DFT results

When the reaction PH3(g) + H* → PH2* + H2(g) (exchange with a surface group; the two bonds swap partners) at a surface Sn atom next to Ge on H-covered Ge(001)-2×1 (lateral cell area of 2.56 nm²) is calculated with r2SCAN+rVV10 (remark: not checked against measurements), the precursor-state adsorption energy before reaction (negative = bound) is -0.19 eV, the reaction energy after desorption of the gaseous product, relative to the separated reactants is -0.43 eV, the reaction energy to the adsorbed product state, referenced to the separated reactants, before desorption is -0.48 eV and the energy required to desorb the gaseous product is 0.04 eV.
When the reaction N-H* + Mo(C6H6)2 → N-Mo(C6H6)(C6H6·H)* on AlN(0001) fully covered by NH2 and NH3 in a 3:1 ratio, one per top Al site (slab cell with a surface area of 1.00 nm²) is calculated with rev-vdW-DF2//r2SCAN+rVV10 (remark: r2SCAN+rVV10 missed its lab check on barriers; a lower path may exist; a structure isn't fully relaxed; the polar slab has an unscreened field), the transition-state energy relative to the separated reactants is 2.89 eV.
When a suspended 0.44 nm diameter [10-10]-oriented nanowire of hexagonal MoP (P-6m2, hexagonal) (modeled as a periodic Mo3P3 cell of 6 atoms) is calculated with RPBE on rescaled r2SCAN geometries (remark: partly reconstructed from the ideal cut), the largest atomic moment, m_max is 0.46 μB, the min. on-site moment μ_min (negative if antiparallel to μ_max) is -0.04 μB and the summed site magnetic moments Σm_i per 6-atom cell is 0.77 μB.
We ran HSE06 (partly with r2SCAN force constants) + T-matrix on a Na dopant on a Ga site (Na_Ga) in cubic GaP (q = -2) (remark: not checked against measurements; the defect's scattering is probably a little low; a weak resonance can come from the cell's size) and found that its resonance frequency for phonon scattering is 2.1 THz.
When Na on B's site in zinc-blende BP (F-43m) is calculated with DD-RSH-CAM, the d_NN(Na–P) at q = +2 is 2.34 angstrom, the magnitude of the Na displacement from its lattice site for defect charge +2 is 0.75 angstrom, the d_NN(Na–P) at q = +1 is 2.31 angstrom, the magnitude of the Na displacement from its lattice site for defect charge +1 is 0.71 angstrom, the d_NN(Na–P) at q = 0 is 2.31 angstrom and the magnitude of the Na displacement from its lattice site for defect charge 0 is 0.75 angstrom.
We ran HSE06-D3//r2SCAN+rVV10 on atomic F adsorbed on amorphous Si2N2O with 1.7 NH2, 3.4 OH and 3.4 NH per nm² (coverage of 0.85 × 10¹⁴ cm⁻²) (remark: not checked against measurements; one small patch, and a learned potential made the glass; the surface is metastable, as it has a lower form; a bond of the surface opens) and found that its adsorption energy E_ads (negative = exothermic) is -3.19 eV and its adsorption energy per half F2 molecule consumed, free F2 as reference is -2.42 eV.
When a vacancy of In in zinc-blende InP (F-43m) (charge 0, spin 1/2, about Cs symmetry, nucleus: P with 4 In at 2.54 to 2.62 Å, 6.15 Å from the atom with the most spin, mean of 2 alike) is calculated with DD-PBE0 on HSE06 geometries (remark: a lower, rearranged state exists; the state is in doubt), the local spin population from Voronoi analysis is 0.033 electrons.
We ran r2SCAN+rVV10 on Pca2₁ Hf0.25Zr0.75O2 with 12.5% Y on cation sites, compensated by vacancies on 3.12% of O sites (fully relaxed Zr21Hf7Y4O62 supercell, one special quasi-random structure) (remark: not checked against measurements; a more distorted form of the stress-free polar phase is lower) and found that its direction-averaged optical permittivity is 4.81.
When the reaction MoOCl4(g) + 4 SiH3CH3(g) → MoSi2(s) + 2 SiCl2(g) + CO(g) + 15/2 H2(g) + 3 CH3(g) is calculated with optB88-vdW//rev-vdW-DF2 (remark: this method missed its lab check, putting depositions too far uphill), the ZPE-uncorrected reaction energy (electronic energies only) is 8.17 eV, the Gibbs reaction energy at 200 °C, all gases at 1 bar each is 2.10 eV, the Gibbs reaction energy at 300 °C, all gases at 1 bar each is 1.03 eV and the Gibbs reaction energy at 400 °C, all gases at 1 bar each is -0.05 eV.
We ran r2SCAN+rVV10 on wz-Al0.75Sc0.25N with O impurities on 6.25% of anion lattice sites, compensated by vacancies on 2.08% of cation lattice sites ((0001) growth plane, -1% biaxial strain, one quasi-random Al35Sc12N45O3 simulation cell, free of domain walls) (remark: this method missed its lab check) and found that its d33,f along the film normal is 6.56 pm/V.
We ran PBEsol on HSE06 geometries on the H–C complex (H_i–C_Si) in 4H-SiC (P63mc, hexagonal) (4H polytype, charge 0, spin 1/2, on the hexagonal site of Si, about Cs symmetry, nucleus: Si with 4 C at 1.88 to 1.94 Å, 3.05 Å from the atom with the most spin, mean of 2 alike) (remark: the isotropic part lacks core polarization) and found that its isotropic HFCC of ²⁹Si is -25.0 MHz and its ²⁹Si dipolar hyperfine coupling T (A∥ = a_iso + 2T) is -1.51 MHz.
We ran HSE06 on r2SCAN geometries on an O atom (neighbours Ga at 1.87 Å (which has 4 O), Zn at 1.89 Å (3 O), Zn at 2.06 Å (4 O), Zn at 2.12 Å (4 O); 3.26 Å from the defect) at an O vacancy (charge +2; the missing O was bonded to 2 Ga and 2 Zn; nearest metals Zn at 1.8 Å, Zn at 2.5 Å, Ga at 2.5 Å, Ga at 2.6 Å and Zn at 3.5 Å) in reduced-density amorphous InGaZnO4 (ρ = 5.24 g cm⁻³) (remark: such values missed their lab check; a learned potential made the glass; includes a lasting rearrangement of the glass; the sign means little, as η is near 1) and found that its ¹⁷O QCC (C_Q) is 2.78 MHz and its η_Q is 0.75.